Simulation summary

Crystal, Space group, Functional, Result
KCoPO4·H2O, Pc, r2SCAN+U, net magnetization 0.00 μB/atom
Li3Ce2PuS6, No. 12, r²SCAN, m_e* 20.00 mₑ